Q: What does BEEF-vdW on rescaled rev-vdW-DF2 geometries give for hafnium replacing one silicon atom in the topmost atomic plane of the nickel/silicon-terminated (010) surface of NiSi (indices refer to a cell with b < a < c) (remark: the same calculation in rev-vdW-DF2 missed its lab check on pure metals)?
A: The substitution energy (Hf taken from solid Hf, Si returned to solid Si) is -0.14 eV and the segregation energy (from the like site 5.0 Å deep, negative if this site is favored) is -0.92 eV.

Q: What does r2SCAN ΔSCF on r2SCAN+rVV10 geometries give for an N atom (bonded to N, and to 3 Al of the surface) of intact adsorbed N2O on bare Al(111) (coverage 0.91 per nm²) (remark: not checked against measurements; at best metastable, as a reacted form is lower)?
A: The core-level N 1s binding-energy shift (relative to N bonded to N in gaseous N2O, after adding the adsorbate-free surface's work function) is -6.50 eV, the initial-state part of the N 1s shift (relative to N bonded to N in gaseous N2O, after adding the adsorbate-free surface's work function) is -1.51 eV and the final-state (screening) part of the N 1s shift (relative to N bonded to N in gaseous N2O, after adding the adsorbate-free surface's work function) is -4.99 eV.

Task: estimate the DD-PBE0 on HSE06 geometries result for a N_O-Hᵢ pair in polar orthorhombic hafnium oxide (Pca2₁) (charge -1, spin 1/2, on the O site with 3 Hf at a mean 2.10 Å, about C1 symmetry, nucleus: Hf with 7 O at 2.07 to 2.39 Å, 3.21 Å from the atom with the most spin) (remark: this charge is never the stable one; the electron may be partly the host's own).
Answer: net spin on the atom (in its Voronoi cell) 0.223 electrons

Q: What does transition-state theory on HSE06-D3(BJ)//r2SCAN+rVV10 with a ωB97M-V cluster correction give for the reaction F* + H* → HF(g) (recombinative desorption) at two neighbouring top atoms (C-F and C-H) on otherwise hydrogen-terminated 4H-SiC(000-1) surface (simulation cell of area 0.98 nm²) (remark: r2SCAN+rVV10 missed its lab check on barriers; a spin crossing wasn't calculated; its electronic state is in doubt)?
A: The log10 of the rate constant of crossing the barrier in s⁻¹ (1100 °C) is 2.4, the log10 of the rate constant of crossing the barrier in s⁻¹ (1350 °C) is 4.4 and the log10 of the rate constant of crossing the barrier in s⁻¹ (1600 °C) is 5.8.

Task: estimate the hybrid DFT (HSE06) result for a C_Ge-V_Ge pair in germanium (lowest-energy configuration for each charge state) (remark: the spin is unsure).
Answer: change in formation energy at a hydrostatic volume change of -1.5% (charge 0) -228 meV, change in formation energy at a hydrostatic volume change of +1.5% (charge 0) 201 meV, change in formation energy at -2% biaxial strain in the (001) plane in the most favourable orientation (charge 0) -591 meV, change in formation energy at +2% biaxial strain in the (001) plane in the most favourable orientation (charge 0) 234 meV, change in formation energy at -1% strain under uniaxial stress along [110] in the most favourable orientation (charge 0) -238 meV and change in formation energy at +1% strain under uniaxial stress along [110] in the most favourable orientation (charge 0) 7 meV

Task: estimate the PW6B95-D3(BJ)//ωB97X-D3(BJ) result for the ligand-exchange pathway from Ni(CH₃)Cl + Al(CH₃)₃ to Ni(CH₃)₂ + Al(CH₃)₂Cl in the gas phase (remark: not checked against measurements; a ground state's spin is unsure).
Answer: reaction enthalpy at 298 K -2.7 kJ/mol

Q: What does DFT (PBEsol) give for diffusion of the pair of substitutional Mg and a vacancy on Al sites in bulk θ-CuAl2 (remark: not checked against measurements)?
A: The migration barrier is 0.98 eV.

Task: estimate the r2SCAN on HSE06 geometries result for an Al_Si-Naᵢ pair in quartz (silica) (P3₂21) (charge +1, spin 1/2, about C1 symmetry, nucleus: O with 2 Si at 1.61 to 1.62 Å, 4.97 Å from the atom with the most spin) (remark: HSE06, which gave the structure, may spread the hole too far; in a test radical the isotropic part was over 25% off the all-electron value).
Answer: isotropic ¹⁷O hyperfine coupling a -5.76 MHz and axial ¹⁷O hyperfine coupling b (A∥ = a + 2b) -3.46 MHz

Q: What does hybrid DFT (HSE06) give for interstitial Fe in InAlP2 (P-4m2) (remark: a lower state may be missing; this method missed its lab check)?
A: The highest stable charge is 2 e and the lowest stable charge is 0.00 e.

Task: estimate the LAK with a full core hole on r2SCAN geometries result for an O atom (neighbours In at 2.05 Å (which has 4 O), In at 2.09 Å (5 O), In at 2.10 Å (6 O); 2.91 Å from the defect) at an O vacancy (charge 0; the missing O was bonded to 4 In; nearest metals In at 1.9 Å, In at 2.1 Å, In at 2.3 Å, In at 2.8 Å and In at 3.9 Å) in amorphous In2O3 (remark: such values missed their lab check; a learned potential made the glass; the structure isn't a minimum in HSE06; it may ionize in a larger cell).
Answer: shift of the onset of the O K-edge absorption (relative to the same atom without the defect) -0.50 eV and shift of the centroid of the O K-edge absorption (relative to the same atom without the defect) -0.08 eV

Task: estimate the DFT (r2SCAN) result for a Zn atom (bonded to 5 O; 3.33 Å from the defect) at interstitial H (charge -1; as H on metal; nearest metals Zn at 1.6 Å, Zn at 1.7 Å, In at 2.9 Å, In at 2.9 Å and Zn at 3.0 Å) in amorphous In-Ga-Zn oxide (In:Ga:Zn = 1:1:4) (remark: not checked against measurements; a learned potential made the glass; usually not the lowest form at this charge; without the cell's charged background, about 0.2 eV higher per unit of positive charge; with the core hole its sign may differ).
Answer: initial-state Zn 1s binding-energy shift (relative to its element's mean in the defect-free film) 0.05 eV and initial-state Zn 1s binding-energy shift (relative to the same atom without the defect) 0.10 eV

Task: estimate the PW6B95-D3(BJ)//ωB97X-D3(BJ) result for gas-phase SnCl₂ + (CH₃)₃CNH₂ ⟶ Sn((CH₃)₃CNH)Cl + HCl.
Answer: reaction enthalpy at 298 K 75.9 kJ/mol